First-principles data

C7H3F2P (space group P21/m, #11); PET-MAD-S 1.6+D3(BJ) (machine-learned potential); G_Hill: 3.93 GPa; Hill Young's modulus EH: 10.06 GPa; Poisson's ratio from the Hill-averaged bulk and shear moduli: 0.282
MnO3Cl (space group Cmc21); r2SCAN+D3(BJ); volume: 16.8 Å³ per atom